DFT results

TiGa3 (No. 221) was studied in r²SCAN, where its r.m.s. velocity on the Fermi surface equals 7.37 10⁵ m/s, its plasma frequency ωp along a equals 6.80 eV, its b-axis plasma energy ħω_p equals 6.80 eV and its c-axis plasma frequency equals 6.80 eV. Within r²SCAN, Pt3In2S2 (No. 166) is found to have a r.m.s. velocity on the Fermi surface of 3.09 10⁵ m/s, a plasma frequency ωp along a of 1.85 eV, a b-axis plasma energy ħω_p of 1.85 eV and a c-axis plasma frequency of 1.50 eV. Within r²SCAN, Ta3B2 (No. 127) is found to have a r.m.s. velocity on the Fermi surface of 6.66 10⁵ m/s, a plasma frequency ωp along a of 4.32 eV, a b-axis plasma energy ħω_p of 4.32 eV and a c-axis plasma frequency of 5.50 eV. Lu3S4 (No. 65) was studied in r²SCAN, where its r.m.s. velocity on the Fermi surface equals 8.19 10⁵ m/s, its plasma frequency ωp along a equals 3.41 eV, its b-axis plasma energy ħω_p equals 4.24 eV and its c-axis plasma frequency equals 4.31 eV. Within r²SCAN, Lu3ZrN4 (P63/mmc) is found to have a r.m.s. velocity on the Fermi surface of 1.33 10⁵ m/s, a plasma frequency ωp along a of 0.47 eV, a b-axis plasma energy ħω_p of 0.47 eV and a c-axis plasma frequency of 0.38 eV. PtAg4 (No. 87) was studied in r²SCAN, where its r.m.s. velocity on the Fermi surface equals 10.32 10⁵ m/s, its plasma frequency ωp along a equals 6.70 eV, its b-axis plasma energy ħω_p equals 6.70 eV and its c-axis plasma frequency equals 6.39 eV. ZrTaC2 (No. 166) was studied in r²SCAN, where its r.m.s. velocity on the Fermi surface equals 8.10 10⁵ m/s, its plasma frequency ωp along a equals 6.06 eV, its b-axis plasma energy ħω_p equals 6.06 eV and its c-axis plasma frequency equals 6.60 eV. Within r²SCAN, Ta5CuGe2 (No. 140) is found to have a r.m.s. velocity on the Fermi surface of 3.49 10⁵ m/s, a plasma frequency ωp along a of 3.36 eV, a b-axis plasma energy ħω_p of 3.36 eV and a c-axis plasma frequency of 3.00 eV. Within r²SCAN, BaNb4O6 (No. 123) is found to have a r.m.s. velocity on the Fermi surface of 4.99 10⁵ m/s, a plasma frequency ωp along a of 3.37 eV, a b-axis plasma energy ħω_p of 3.37 eV and a c-axis plasma frequency of 2.89 eV. Within r²SCAN, Ta2WB2 (No. 127) is found to have a r.m.s. velocity on the Fermi surface of 5.15 10⁵ m/s, a plasma frequency ωp along a of 3.00 eV, a b-axis plasma energy ħω_p of 3.00 eV and a c-axis plasma frequency of 3.75 eV. Within r²SCAN, TiTaC2 (R-3m) is found to have a r.m.s. velocity on the Fermi surface of 7.53 10⁵ m/s, a plasma frequency ωp along a of 6.19 eV, a b-axis plasma energy ħω_p of 6.19 eV and a c-axis plasma frequency of 6.46 eV. Within r²SCAN, Sn3Se4 (No. 166) is found to have a r.m.s. velocity on the Fermi surface of 5.22 10⁵ m/s, a plasma frequency ωp along a of 3.15 eV, a b-axis plasma energy ħω_p of 3.15 eV and a c-axis plasma frequency of 2.81 eV. B2 VRu (No. 221) was studied in r²SCAN, where its r.m.s. velocity on the Fermi surface equals 4.92 10⁵ m/s. Within r²SCAN, Zr2CoGa8 (No. 123) is found to have a r.m.s. velocity on the Fermi surface of 6.54 10⁵ m/s, a plasma frequency ωp along a of 5.61 eV, a b-axis plasma energy ħω_p of 5.61 eV and a c-axis plasma frequency of 3.31 eV. Within r²SCAN, TiCuAu3 (No. 8) is found to have a r.m.s. velocity on the Fermi surface of 3.28 10⁵ m/s, a plasma frequency ωp along a of 2.57 eV, a b-axis plasma energy ħω_p of 3.34 eV and a c-axis plasma frequency of 2.44 eV. HfTaN2 (No. 194) was studied in r²SCAN, where its r.m.s. velocity on the Fermi surface equals 5.07 10⁵ m/s, its plasma frequency ωp along a equals 4.77 eV, its b-axis plasma energy ħω_p equals 4.77 eV and its c-axis plasma frequency equals 5.94 eV.